| Crystal | System | Theory | Remark | Result |
|---|---|---|---|---|
| methylated amorphous SiO2 with 2.8 Si-CH3/nm² and 1.4 OH/nm² (model of SiOCH) | reaction O-H* + CoCp(CO)2 → O-Co(CO)2* + CpH (CoCp(CO)2 = dicarbonyl(cyclopentadienyl)cobalt) at a full inhibitor layer of acetic acid (bound by AcOH + OH* → C2H3O2* + H2O; 0.7 per nm²), 1.45 nm² surface unit cell | r2SCAN+rVV10 | one patch of a glass that a learned potential made; the slab may have a lower form | Bader charge of the reacting O atom at the transition state -1.45 e; Bader charge of the reacting H atom at the transition state 0.40 e; Bader charge of the reacting Co atom at the transition state 0.84 e; Bader charge of the reacting C atom at the transition state -0.15 e |
| amorphous HfO2 surface bearing 6.7 OH groups per nm² | reaction O-H* + HfCpCl3 → O-Hf(C5H5)Cl2* + HCl (HfCpCl3 = trichloro(cyclopentadienyl)hafnium) at a full inhibitor layer of butanethiol (bound by BuSH + OH* → C4H9S* + H2O; 3.3 per nm²), less one molecule per cell,, 1.19 nm² surface unit cell | r2SCAN+rVV10 | one patch of a glass that a learned potential made | Bader charge of the reacting O atom at the transition state -1.27 e; Bader charge of the reacting H atom at the transition state 0.49 e; Bader charge of the reacting Hf atom at the transition state 2.40 e; Bader charge of the reacting Cl atom at the transition state -0.59 e |